Computed values

## BaAc₂ZnO₅ [No. 140]
DFT-r2SCAN results
energy spacing of the two uppermost valence bands: 0.00 eV

## La₂AgZn₄Ga₃ [No. 115]
DFT-r2SCAN results
DOS at the Fermi level: 0.36 per eV per atom

## B2 ScPd
DFT-r2SCAN results
K_0: 122 GPa

## AgAu₂Al₂ [No. 2]
DFT-r2SCAN results
DOS at the Fermi level: 0.22 per eV per atom